Calculated properties

At the MACE-MPA-0+D3(BJ) (machine-learned potential) level, La4HF3Cl8 (space group Imm2, No. 44) (at 1.5 GPa) shows a volume per atom of 22.5 Å^3/atom.

According to GGA-PBEsol, AuAgCu2In2 (space group P3m1, No. 156) has a volume per atom of 16.5 Å^3/atom.